DFT results

| Formula | Space group | System | Method | Remark | Result |
|---|---|---|---|---|---|
| *WHF<sub>5</sub> + *H → *WF<sub>5</sub> + *H<sub>2</sub> on W(110) | - | - | rev-vdW-DF2 | this method missed its lab check; only an estimate, as no saddle converged | E<sub>TS</sub> − E<sub>IS</sub>, with the reactants adsorbed separately as the initial state 0.66 eV |
| gas-phase reaction BH2N(CH3)2 → BN(CH3)2 + H2 | - | - | rev-vdW-DF2//PBE0-D3(BJ) | the same calculation in ωB97M-V missed its lab check on main-group barriers | single-step activation enthalpy at 298 K 354.4 kJ mol⁻¹ |
| amorphous Ga-Zn oxide (Ga:Zn = 1:1) | - | Ga atom (bonded to 4 O; 2.51 Å from the defect) at an O vacancy holding one H (charge +1; as H on metal; the missing O was bonded to 2 Ga and 2 Zn; nearest metals Ga at 1.8 Å, Zn at 2.0 Å, Ga at 2.5 Å, Zn at 2.7 Å and Zn at 2.9 Å) | r2SCAN meta-GGA | such values missed their lab check; a learned potential made the glass | quadrupole interaction constant C_Q of the ⁷¹Ga nucleus 16.4 MHz; asymmetry η<sub>Q</sub> of the quadrupole coupling tensor 0.68 |
| 2×1-reconstructed (100) face of germanium with one hydrogen atom chemisorbed on every dimer atom | - | band of the antisymmetric deformation of CH3 bonded to N (the lower in wavenumber of 2 such; 3 modes per cell) at the reacting site after the step Ge-H* + Hf(NEtMe)4 → Ge-Hf(NEtMe)3* + HNEtMe, 1.3 nm² cell | r2SCAN+rVV10 | the product may have lower forms | intensity-weighted band center in the harmonic approximation 1424 cm-1; vibrational wavenumber in the harmonic approximation with hydrogen exchanged for deuterium 1023 cm-1 |
| monoclinic InGaZnO<sub>4</sub> | P2/m | W–vacancy complex (W<sub>In</sub>–V<sub>In</sub>), Ga and Zn ordered in rows, charge +1, spin 1/2, on the In site with 6 O at a mean 2.19 Å and the In site with 6 O at a mean 2.19 Å, about C1 symmetry, nucleus: Zn with 5 O at 1.97 to 2.20 Å, 2.02 Å from the atom with the most spin | r2SCAN on HSE06 geometries | the isotropic part lacks core polarization | ⁶⁷Zn Fermi contact parameter a -26.8 MHz; b(⁶⁷Zn) (hyperfine convention A∥ = a + 2b) 4.03 MHz |
| orthorhombic Ru<sub>2</sub>Si | Pnma | r2SCAN structure, axes b < a < c | HSE06 hybrid DFT | - | Sharvin conductance per unit area through the (111) plane 0.631 ×10¹⁵ S/m² |
| elementary step CH<sub>3</sub>CCHC(CH<sub>3</sub>)O* → CH<sub>3</sub>CCHC(CH<sub>2</sub>)O* + H* at the Co/Si-terminated (100) surface of CoSi | - | - | harmonic transition-state theory on RPBE//rev-vdW-DF2 | - | log10 of the forward rate constant in s⁻¹ at 200 °C 7.7; log10 of the forward rate constant in s⁻¹ at 300 °C 8.7; log10 of the forward rate constant in s⁻¹ at 400 °C 9.3; log10 of the backward rate constant in site⁻¹ s⁻¹ at 300 °C and unit coverages 9.1 |
| Cl at 7 atoms per nm² sandwiched between hcp Ru(0001) leads | - | listed from the bottom up, close-packed rows parallel | RPBE | the same calculation in r2SCAN missed its lab check; an idealized interface | minimum work of separation 0.69 J/m² |